DFT results

[LAK on r²SCAN geometries] amorphous indium gallium zinc oxide with an atomic ratio of In:Ga:Zn = 1:1:2, O atom (bonded to 2 In, 1 Ga and 1 Zn; 2.93 Å from the defect) at an O vacancy (charge +2; the missing O was bonded to 2 In and 2 Zn; nearest metals Zn at 2.3 Å, In at 2.3 Å, In at 2.3 Å, Zn at 2.8 Å and Zn at 3.2 Å) (remark: such values missed their lab check; a learned potential made the glass): ¹⁷O quadrupole coupling constant (C_Q) = -1.94 MHz
[HSE06 on r²SCAN geometries] amorphous In-Ga-Zn oxide (In:Ga:Zn = 10:1:1), O atom (bonded to 2 In and 2 Zn; 2.26 Å from the defect) at an O vacancy (charge +2; the missing O was bonded to 3 In and 1 Zn; nearest metals In at 2.0 Å, Zn at 2.2 Å, In at 2.2 Å, In at 2.9 Å and Zn at 3.1 Å) (remark: such values missed their lab check; a learned potential made the glass; includes a lasting rearrangement of the glass): ¹⁷O quadrupole coupling constant (C_Q) = 1.55 MHz
[LAK on r²SCAN geometries] amorphous indium-zinc oxide (5:1 In:Zn), O atom (bonded to 2 In and 2 Zn; 1.72 Å from the defect) at an O vacancy (charge +2; the missing O was bonded to 3 In and 1 Zn; nearest metals Zn at 1.3 Å, In at 2.3 Å, In at 2.4 Å, In at 2.9 Å and Zn at 3.2 Å) (remark: such values missed their lab check; a learned potential made the glass; includes a lasting rearrangement of the glass): ¹⁷O quadrupole coupling constant (C_Q) = 2.32 MHz
[LAK on r²SCAN geometries] amorphous indium gallium zinc oxide with an atomic ratio of In:Ga:Zn = 1:4:1, O atom (bonded to 1 Ga and 3 Zn; to 1 Ga and 2 Zn without the defect; 3.71 Å from the defect) at interstitial H (charge +1; as a hydroxyl; nearest metals Ga at 2.4 Å, Ga at 2.4 Å, Zn at 2.4 Å, Ga at 2.8 Å and Zn at 3.1 Å) (remark: such values missed their lab check; a learned potential made the glass): ¹⁷O quadrupole coupling constant (C_Q) = -2.18 MHz
[LAK on r²SCAN geometries] Ga2O3 in the amorphous state, O atom (bonded to 3 Ga; 3.05 Å from the defect) at an O vacancy (charge 0; the missing O was bonded to 2 Ga; nearest metals Ga at 1.4 Å, Ga at 1.6 Å, Ga at 2.7 Å, Ga at 3.6 Å and Ga at 3.6 Å) (remark: such values missed their lab check; a learned potential made the glass): ¹⁷O quadrupole coupling constant (C_Q) = 3.58 MHz
[DFT (r2SCAN)] amorphous indium-zinc oxide (2:1 In:Zn), O atom (bonded to 2 In and 2 Zn; 2.86 Å from the defect) at interstitial H (charge +1; as a hydroxyl; nearest metals In at 2.6 Å, Zn at 2.6 Å, In at 2.7 Å, In at 2.7 Å and In at 3.0 Å) (remark: such values missed their lab check; a learned potential made the glass; includes a lasting rearrangement of the glass): ¹⁷O quadrupole coupling constant (C_Q) = 1.92 MHz, asymmetry parameter η of the electric field gradient tensor = 0.56
[DFT (r2SCAN)] amorphous In-Ga-Zn oxide (In:Ga:Zn = 2:3:1), O atom (bonded to 3 In and 1 Zn at 2.06 to 2.30 Å), defect-free, quenched sample 8 (remark: such values missed their lab check; a learned potential made the glass): ¹⁷O quadrupole coupling constant (C_Q) = -2.43 MHz, asymmetry parameter η of the electric field gradient tensor = 0.66
[HSE06 on r²SCAN geometries] amorphous In-Ga-Zn oxide (In:Ga:Zn = 2:1:1), O atom (bonded to 2 In, 1 Ga and 1 Zn; 2.94 Å from the defect) at an O vacancy (charge +2; the missing O was bonded to 2 In, 1 Ga and 1 Zn; nearest metals In at 2.1 Å, Ga at 2.4 Å, In at 2.7 Å, Zn at 2.7 Å and In at 3.5 Å) (remark: such values missed their lab check; a learned potential made the glass): ¹⁷O quadrupole coupling constant (C_Q) = -1.26 MHz
[DFT (r2SCAN)] amorphous gallium-zinc oxide (2:1 Ga:Zn), O atom (bonded to 2 Ga and 1 Zn at 1.84 to 2.10 Å) (the lower in coupling of 2 such), undefected host, quenched structure no. 6 (remark: such values missed their lab check; a learned potential made the glass): ¹⁷O quadrupole coupling constant (C_Q) = 4.02 MHz, asymmetry parameter η of the electric field gradient tensor = 0.58
[HSE06 on r²SCAN geometries] amorphous In-Ga-Zn oxide (In:Ga:Zn = 2:1:3), O atom (bonded to 2 In, 1 Ga and 1 Zn at 1.87 to 2.49 Å), defect-free, quenched sample 6 (remark: such values missed their lab check; a learned potential made the glass): ¹⁷O quadrupole coupling constant (C_Q) = 4.13 MHz
[HSE06 on r²SCAN geometries] amorphous indium-zinc oxide (1:2 In:Zn), O atom (bonded to 2 In and 2 Zn at 1.97 to 2.25 Å), undefected host, quenched structure no. 5 (remark: such values missed their lab check; a learned potential made the glass): ¹⁷O quadrupole coupling constant (C_Q) = 1.87 MHz
[LAK on r²SCAN geometries] amorphous gallium-zinc oxide (1:5 Ga:Zn), O atom (bonded to 4 Zn; 3.37 Å from the defect) at an O vacancy (charge +2; the missing O was bonded to 4 Zn; nearest metals Zn at 2.3 Å, Zn at 2.4 Å, Zn at 2.6 Å, Zn at 3.3 Å and Zn at 3.4 Å) (remark: such values missed their lab check; a learned potential made the glass; the sign means little, as η is near 1): ¹⁷O quadrupole coupling constant (C_Q) = -3.21 MHz
[LAK on r²SCAN geometries] amorphous indium-gallium oxide (1:2 In:Ga), O atom (bonded to 3 In; 3.11 Å from the defect) at an O vacancy (charge 0; the missing O was bonded to 1 In and 2 Ga; nearest metals Ga at 1.5 Å, In at 1.9 Å, Ga at 2.4 Å, In at 3.2 Å and Ga at 3.6 Å) (remark: such values missed their lab check; a learned potential made the glass): ¹⁷O quadrupole coupling constant (C_Q) = 3.79 MHz
[HSE06 on r²SCAN geometries] amorphous In-Ga oxide (In:Ga = 3:1), O atom (bonded to 3 In and 1 Ga at 1.98 to 2.26 Å), defect-free, quenched sample 6 (remark: such values missed their lab check; a learned potential made the glass): ¹⁷O quadrupole coupling constant (C_Q) = -2.55 MHz
[DFT (r2SCAN)] In2O3 in the amorphous state, O atom (bonded to 4 In at 2.16 to 2.36 Å), undefected host, quenched structure no. 6 (remark: such values missed their lab check; a learned potential made the glass): ¹⁷O quadrupole coupling constant (C_Q) = -2.75 MHz, asymmetry parameter η of the electric field gradient tensor = 0.63
[DFT (r2SCAN)] amorphous In-Ga-Zn oxide (In:Ga:Zn = 3:2:1), O atom (bonded to 3 In and 1 Ga at 1.94 to 2.50 Å), defect-free, quenched sample 5 (remark: such values missed their lab check; a learned potential made the glass): ¹⁷O quadrupole coupling constant (C_Q) = 3.94 MHz, asymmetry parameter η of the electric field gradient tensor = 0.36
[DFT (r2SCAN)] amorphous indium-gallium oxide (1:1 In:Ga), O atom (bonded to 3 In and 1 Ga; to 2 In and 1 Ga without the defect; 2.97 Å from the defect) at an O vacancy holding two H (charge 0; as two H on metals; the missing O was bonded to 3 In and 1 Ga; nearest metals In at 1.9 Å, In at 2.1 Å, Ga at 2.4 Å, In at 2.5 Å and In at 3.9 Å) (remark: such values missed their lab check; a learned potential made the glass): ¹⁷O quadrupole coupling constant (C_Q) = -2.89 MHz, asymmetry parameter η of the electric field gradient tensor = 0.47
[HSE06 on r²SCAN geometries] amorphous indium-zinc oxide (1:3 In:Zn), O atom (bonded to 1 In and 3 Zn; 3.63 Å from the defect) at an O vacancy (charge +2; the missing O was bonded to 1 In and 3 Zn; nearest metals Zn at 2.1 Å, Zn at 2.1 Å, In at 2.5 Å, Zn at 2.8 Å and In at 3.3 Å) (remark: such values missed their lab check; a learned potential made the glass): ¹⁷O quadrupole coupling constant (C_Q) = -2.87 MHz
[LAK on r²SCAN geometries] amorphous gallium-zinc oxide (1:1 Ga:Zn), O atom (bonded to 1 Ga and 3 Zn; 3.58 Å from the defect) at interstitial H (charge -1; as a hydroxyl; nearest metals Zn at 2.5 Å, Ga at 2.6 Å, Ga at 2.6 Å, Zn at 2.7 Å and Zn at 2.9 Å) (remark: such values missed their lab check; a learned potential made the glass; metals trap two of the electrons): ¹⁷O quadrupole coupling constant (C_Q) = -3.15 MHz
[HSE06 on r²SCAN geometries] amorphous gallium-zinc oxide (5:1 Ga:Zn), O atom (bonded to 3 Ga; 2.49 Å from the defect) at an O vacancy with one H 4.0 Å away (charge +1; as H on metal; the missing O was bonded to 3 Ga; the metals nearest to the vacant site are Ga at 1.7 Å, Ga at 2.1 Å, Ga at 2.4 Å, Ga at 3.0 Å and Ga at 3.4 Å) (remark: such values missed their lab check; a learned potential made the glass; includes a lasting rearrangement of the glass): ¹⁷O quadrupole coupling constant (C_Q) = 3.75 MHz
[DFT (r2SCAN)] amorphous indium gallium zinc oxide with an atomic ratio of In:Ga:Zn = 3:1:1, O atom (bonded to 3 In and 1 Zn; 3.21 Å from the defect) at interstitial H (charge -1; as a hydroxyl; nearest metals Zn at 2.6 Å, In at 2.9 Å, In at 2.9 Å, Ga at 3.0 Å and In at 3.1 Å) (remark: such values missed their lab check; a learned potential made the glass; it may ionize in a larger cell; metals trap two of the electrons, and in HSE06 such forms are almost never as stable as charge +1): ¹⁷O quadrupole coupling constant (C_Q) = 1.56 MHz, asymmetry parameter η of the electric field gradient tensor = 0.37
[HSE06 on r²SCAN geometries] amorphous In-Ga-Zn oxide (In:Ga:Zn = 5:1:6), O atom (bonded to 1 In and 2 Zn; 3.46 Å from the defect) at an O vacancy with one H 2.7 Å away (charge -1; as H on metal; the missing O was bonded to 2 In and 2 Zn; the metals nearest to the vacant site are In at 1.7 Å, Zn at 1.9 Å, In at 2.0 Å, Zn at 2.7 Å and Ga at 3.6 Å) (remark: such values missed their lab check; a learned potential made the glass; it may ionize in a larger cell; metals trap two of the electrons, and in HSE06 such forms are almost never as stable as charge +1): ¹⁷O quadrupole coupling constant (C_Q) = 3.09 MHz
[LAK on r²SCAN geometries] amorphous In-Ga-Zn oxide (In:Ga:Zn = 5:1:3), O atom (bonded to 2 In and 2 Zn; 2.39 Å from the defect) at interstitial H (charge -1; as a hydroxyl; nearest metals In at 2.5 Å, In at 2.5 Å, Zn at 2.5 Å, In at 2.6 Å and In at 2.7 Å) (remark: such values missed their lab check; a learned potential made the glass; it may ionize in a larger cell; metals trap two of the electrons, and in HSE06 such forms are almost never as stable as charge +1; includes a lasting rearrangement of the glass): ¹⁷O quadrupole coupling constant (C_Q) = -2.57 MHz
[DFT (r2SCAN)] amorphous In-Ga oxide (In:Ga = 2:1), O atom (bonded to 2 In and 1 Ga at 1.84 to 2.08 Å), defect-free, quenched sample 6 (remark: such values missed their lab check; a learned potential made the glass): ¹⁷O quadrupole coupling constant (C_Q) = 5.19 MHz, asymmetry parameter η of the electric field gradient tensor = 0.64